Simulation summary

* BaPtSb (No. 187): phonons alone in r²SCAN, at 300 K mean free path of electrons at 300 K in r2SCAN 4.3 nm
* BeCs3I5 (No. 140): DFT-HSE06 theoretical band gap 4.84 eV
* GaNaPd (No. 62): DFT-r2SCAN share of sunlight that a flat surface absorbs 31 %, plasmonic quality −ε1/ε2 at 633 nm 1.00, reflectance at 633 nm 71 %, transmittance of daylight through a film 10 nm thick 35 %
* BiGeO6Sb (No. 149): DFT-HSE06 theoretical least direct gap 4.23 eV, density 7.26 g/cm³, energy above competing phases -8 meV/atom